Crystal & Case & Theory & Remark & Activation barrier from the separately adsorbed reactants [eV] \\
\hline
reaction N$_{2}$H$_{4}$* + O* → NH$_{2}$NH* + OH* on the Ru(0001) surface & - & r2SCAN+rVV10//rev-vdW-DF2 & the same calculation in rev-vdW-DF2 missed its lab check & 0.66 \\
reaction MoO$_{2}$I$_{2}$* + Al* → MoO$_{2}$I* + AlI* on the Mo(321) surface & - & optB88-vdW//rev-vdW-DF2 & the same calculation in rev-vdW-DF2 missed its lab check & 0.37 \\
reaction Rh(hfac)* + H* → Rh* + Hhfac* on Rh(211) & Hhfac: hexafluoroacetylacetone (enol), hfac: hexafluoroacetylacetonate & optB88-vdW//rev-vdW-DF2 & the same calculation in rev-vdW-DF2 missed its lab check; the saddle is only one stage's, and another may be higher; DFT didn't follow the whole path & 1.04 \\
Langmuir–Hinshelwood step cyclo[C(CH)CHCHCHCH](a) + O(a) → cyclo[C(C)CHCHCHCH](a) + OH(a) over Ir(111) & - & optB88-vdW//rev-vdW-DF2 & the same calculation in rev-vdW-DF2 missed its lab check & 1.39 \\